Pb$_2$SeTe [Imma] was studied in MACE-MPA-0 (machine-learned potential), where its energy of formation equals -0.48 eV per atom. Within PET-OMat-S (machine-learned potential), PbSn$_4$Se$_5$ [I4/m] is found to have an energy of formation of -0.46 eV per atom. Within TM, K$_2$CaSnO$_4$ [P2/m] is found to have an energy of formation of -2.08 eV per atom. Within DFT-r2SCAN, Sc$_2$GeSe$_4$ [C2/m] is found to have an energy of formation of -1.41 eV per atom. Within r²SCAN+rVV10, C4H15B11Br6Ge [P-1] is found to have an energy of formation of -0.35 eV per atom. Within SevenNet-l3i5+D3(BJ) (machine-learned potential), Sr$_2$Sc$_2$O$_5$ [P4/mmm] is found to have an energy of formation of -3.24 eV per atom. Within MACE-MPA-0 (machine-learned potential), TaVCo [P4/nbm] is found to have an energy of formation of -0.14 eV per atom. Within DFT-HSE06, Ba$_3$GeBr$_2$ [Immm] (remark: doubtful: it includes the strain energy of another functional's geometry) is found to have an energy of formation of -1.56 eV per atom.